Calculated properties

Calculations on ScMgKN2 (P-4m2) (+2.4% uniaxial strain parallel to [001]) with PBE+rVV10L yield a strain energy per atom of 2.071 meV per atom and an axial stress under uniaxial loading (tensile positive) of 1.521 GPa.
With rigid-ion Morse (force field), we obtain for Zn3MgO4 (P3m1) (+1.6% (0001) biaxial strain, out-of-plane dimension fixed) a strain energy per atom of 5.944 meV per atom and an average in-plane stress (tensile positive) of 4.894 GPa.
With SevenNet-l3i5 (machine-learned potential), we obtain for CuOsZr2 (P4/mmm) (uniaxial [110] strain of +1.6%, laterally clamped) a strain energy per atom of 2.835 meV per atom and an axial stress under uniaxial loading (tensile positive) of 3.149 GPa.
Calculations on Ba3TaTi2O9 (P4/mmm) (+3% uniaxial strain along [110]) with MACE-MPA-0 (machine-learned potential) yield a strain energy per atom of 8.845 meV per atom and an axial stress under uniaxial loading (tensile positive) of 6.885 GPa.
With SevenNet-0 (machine-learned potential), we obtain for ZrTi2 (P6/mmm) (+1.5% biaxial strain in the (0001) plane) a strain energy per atom of 1.495 meV per atom and an average in-plane stress (tensile positive) of 0.838 GPa.
With GGA-PBE, we obtain for Nb2LiKO6 (R3m) (+1.6% equibiaxial strain in (0001)) a strain energy per atom of 3.225 meV per atom and an average in-plane stress (tensile positive) of 1.835 GPa.
With PET-MAD-S 1.6 (machine-learned potential), we obtain for InAlP2 (P-4m2) (-0.8% biaxial strain in the (001) plane) a strain energy per atom of 0.931 meV per atom and an average in-plane stress (tensile positive) of -0.819 GPa.
Calculations on MnBaSb2 (I4/mmm) (+1% uniaxial strain parallel to [110]) with SevenNet-l3i5 (machine-learned potential) yield a strain energy per atom of 0.418 meV per atom and an axial stress under uniaxial loading (tensile positive) of 0.436 GPa.
Calculations on CuW (R-3m) (-0.75% equibiaxial strain in (0001)) with SevenNet-0 (machine-learned potential) yield a strain energy per atom of 5.631 meV per atom and an average in-plane stress (tensile positive) of -8.511 GPa.
Calculations on SnGeO2 (P4/nmm) (+1.5% (001) biaxial strain, out-of-plane dimension fixed) with DFT-LDA yield a strain energy per atom of 4.741 meV per atom and an average in-plane stress (tensile positive) of 3.259 GPa.
With PET-OMat-S+D3(BJ) (machine-learned potential), we obtain for AlGa5N6 (P3m1) (-1.5% (0001) biaxial strain, out-of-plane dimension fixed) a strain energy per atom of 7.521 meV per atom and an average in-plane stress (tensile positive) of -7.411 GPa.
Calculations on GeSiCSn (R3m) (-2% uniaxial strain parallel to [0001]) with MACE-MPA-0 (machine-learned potential) yield a strain energy per atom of 3.456 meV per atom and an axial stress under uniaxial loading (tensile positive) of -2.945 GPa.
With SevenNet-0 (machine-learned potential), we obtain for KCrAs2O7 (C2) (-1.5% biaxial strain in the (001) plane) (remark: doubtful: the cells may differ in a second way, such as a distortion that only some of them made, so their differences needn't come from the stated change) a strain energy per atom of 3.518 meV per atom and an average in-plane stress (tensile positive) of -0.411 GPa.
Calculations on h-BN (P63/mmc) (+1.5% equibiaxial strain in (0001)) with r2SCAN+rVV10 yield a strain energy per atom of 13.00 meV per atom and an average in-plane stress (tensile positive) of 15.75 GPa.
Calculations on ScCl3 (R-3) (+3% equibiaxial strain in (0001)) with PET-OMat-S+D3(BJ) (machine-learned potential) yield a strain energy per atom of 8.179 meV per atom and an average in-plane stress (tensile positive) of 1.615 GPa.
Calculations on Ge2Si3C5 (P3m1) (+1.5% equibiaxial strain in (0001)) with GGA-PBE yield a strain energy per atom of 7.678 meV per atom and an average in-plane stress (tensile positive) of 7.261 GPa.
Calculations on a sheet of MoTe2 (+1.2% uniaxial strain along a shortest lattice vector) with MACE-MPA-0 (machine-learned potential) yield a strain energy per atom of 1.343 meV per atom and a uniaxial stress (tension positive) of 0.992 N/m.
Calculations on PbHg2ZnTe4 (Pmm2) (-0.5% biaxial strain in the (001) plane) with GGA-PBE yield a strain energy per atom of 0.422 meV per atom and an average in-plane stress (tensile positive) of -0.140 GPa.
Calculations on TiHfSr2O6 (I4/m) (+2% uniaxial strain parallel to [110]) with MACE-MPA-0 (machine-learned potential) yield a strain energy per atom of 3.725 meV per atom and an axial stress under uniaxial loading (tensile positive) of 4.466 GPa.
With vdW-DF-cx, we obtain for MoW (Cmmm) (-2% equibiaxial strain in (100)) (remark: doubtful: it includes the strain energy of another functional's geometry) a strain energy per atom of 24.52 meV per atom.
Calculations on NaH4N3C3O4 (P-1) (+1% uniaxial strain parallel to [001]) with PET-MAD-S 1.6+D3(BJ) (machine-learned potential) yield a strain energy per atom of 0.252 meV per atom and an axial stress under uniaxial loading (tensile positive) of 0.818 GPa.
Calculations on AgGaSeTe (Cc) (-1.2% biaxial strain in the (001) plane) with MACE-MPA-0 (machine-learned potential) yield a strain energy per atom of 1.029 meV per atom and an average in-plane stress (tensile positive) of -0.493 GPa.
With Tersoff (force field), we obtain for Ge4Si (Imma) (-1.5% equibiaxial strain in (010)) a strain energy per atom of 5.862 meV per atom and an average in-plane stress (tensile positive) of -2.908 GPa.
Calculations on Cd2ZnMg3S3Se3 (Cm) (-1.5% uniaxial strain parallel to [010]) with PET-MAD-S 1.6 (machine-learned potential) yield a strain energy per atom of 1.018 meV per atom and an axial stress under uniaxial loading (tensile positive) of -0.876 GPa.
With EAM (force field), we obtain for Mo2W3 (C2/m) ([001], [010] shear strain component = +4.5%) a strain energy per atom of 13.94 meV per atom and a tangential stress of 6.275 GPa.
Calculations on ZnMg5O6 (C2/m) (-1% equibiaxial strain in (001)) with GGA-PBE yield a strain energy per atom of 2.366 meV per atom and an average in-plane stress (tensile positive) of -3.669 GPa.
With GGA-PBE, we obtain for CuAu-ordered InGaSb2 (P-4m2) (+5.4% shear strain between [110] and [001]) a strain energy per atom of 8.874 meV per atom and a tangential stress of 1.582 GPa.
Calculations on a two-dimensional (2D) nanosheet of BiSbS3 (in-plane uniaxial ε = -1.5%, ⊥ shortest lattice translation) with PET-OMat-S (machine-learned potential) yield a strain energy per atom of 1.122 meV per atom and a uniaxial stress (tension positive) of -0.879 N/m.
With GFN1-xTB (tight binding), we obtain for SnCSi6 (P-42m) (-0.5% equibiaxial strain in (001)) a strain energy per atom of 0.417 meV per atom and an average in-plane stress (tensile positive) of -0.655 GPa.
With MACE-MPA-0 (machine-learned potential), we obtain for a two-dimensional (2D) nanosheet of Ga6Te3Se2S (both in-plane lattice constants changed by +1%) a strain energy per atom of 1.237 meV per atom and an average in-plane stress (tensile positive) of 0.506 N/m.
Calculations on NbTaY2O8 (P-4m2) (-1.5% equibiaxial strain in (100)) with PET-MAD-S 1.6 (machine-learned potential) yield a strain energy per atom of 6.734 meV per atom and an average in-plane stress (tensile positive) of -5.008 GPa.
With GGA-PBE, we obtain for GaScP2O8 (P-4) (+2% equibiaxial strain in (001)) (remark: doubtful: it includes the strain energy of another functional's geometry) a strain energy per atom of -0.825 meV per atom.